Computed values

Mg₄In₂N [I4₁/amd], (110) face, 6.2 Å film / r2SCAN / surface energy per unit area: 1.02 J/m^2
Ru₂Co₃ [C2/m], (100) face, 3.6 Å film / r2SCAN / surface energy per unit area: 2.63 J/m^2
Cs₂BaI₄ [C2/m], (001) face, 9.3 Å film / LDA (remark: doubtful: it includes the strain energy of another functional's geometry) / surface energy per unit area: 0.13 J/m^2
Mg5Rh6Bi [Cmmm], (010) surface, 13.2 Å film / r2SCAN / surface energy per unit area: 1.79 J/m^2
VMo2C2 [R-3m], (11-20) surface, 5.9 Å film / r2SCAN / surface energy per unit area: 3.05 J/m^2
Mg₂Cd₂S₃Te [P3m1], (112̄0) face, 6.3 Å film / LDA (remark: doubtful: it includes the strain energy of another functional's geometry) / surface energy per unit area: 0.52 J/m^2
MgSc₄Ag₅ [P4/mmm], (110) face, 9.4 Å film / HSE06 (remark: doubtful: it includes the strain energy of another functional's geometry) / surface energy per unit area: 1.13 J/m^2
Pd2AgSb [Fm-3m], (110) surface, 11.4 Å film / HSE06 (remark: doubtful: it includes the strain energy of another functional's geometry) / surface energy per unit area: 0.81 J/m^2
Au₆Ag₂Zn₃ [C2/m], (100) face, 9.2 Å film / PBEsol / surface energy per unit area: 1.20 J/m^2
ordered PbS₀.₆Te₀.₄ [R3̄m], (010) face, 4.3 Å film / PBEsol / surface energy per unit area: 0.25 J/m^2
Ti₃WAl₂C₂ [P3m1], (112̄0) face, 7.5 Å film / HSE06 (remark: doubtful: it includes the strain energy of another functional's geometry) / surface energy per unit area: 2.78 J/m^2
CoAg3Cu2 [C2/m], (100) surface, 12.3 Å film / HSE06 (remark: doubtful: it includes the strain energy of another functional's geometry) / surface energy per unit area: 1.06 J/m^2
IrAuSn₄ [P4/mmm], (101) face, 11.3 Å film / HSE06 (remark: doubtful: it includes the strain energy of another functional's geometry) / surface energy per unit area: 0.56 J/m^2
MgS₂ [R3̄m], (112̄0) face, 5.9 Å film / r²SCAN+D4 (remark: doubtful: it includes the strain energy of another functional's geometry) / surface energy per unit area: 0.80 J/m^2
ZrVS₄ [Pc], (010) face, 6.0 Å film / HSE03 (remark: doubtful: it includes the strain energy of another functional's geometry) / surface energy per unit area: 0.24 J/m^2
BiInS3 [Pnma], (001) surface, 19.5 Å film / PBEsol / surface energy per unit area: 0.15 J/m^2
Ba₃LaAg₄ [P4/mmm], (110) face, 5.6 Å film / MACE-MPA-0 (machine-learned potential) / surface energy per unit area: 0.38 J/m^2
double perovskite Sr₂InNbO₆ [P2₁/c], (010) face, 8.6 Å film / r2SCAN / surface energy per unit area: 1.27 J/m^2
La4Ir2Rh [C2/m], (001) surface, 12.6 Å film / HSE06 (remark: doubtful: it includes the strain energy of another functional's geometry) / surface energy per unit area: 0.65 J/m^2
Cd2STe [Pmn21], (100) surface, 8.7 Å film / PET-OMAD-S+D3(BJ) (machine-learned potential) / surface energy per unit area: 0.51 J/m^2
YRu₂Ge₂ [I4/mmm], (100) face, 8.4 Å film / r2SCAN / surface energy per unit area: 2.09 J/m^2
germanium dioxide [Pna2₁], (010) face, 7.2 Å film / BEEF-vdW (remark: doubtful: it includes the strain energy of another functional's geometry) / surface energy per unit area: 1.32 J/m^2
BaCaAu₂As₂ [P3̄m1], (112̄0) face, 6.7 Å film / MACE-MPA-0 (machine-learned potential) / surface energy per unit area: 0.68 J/m^2
YPd₂Zn₄ [P4₂/mnm], (100) face, 11.0 Å film / HISS (remark: doubtful: it includes the strain energy of another functional's geometry) / surface energy per unit area: 1.54 J/m^2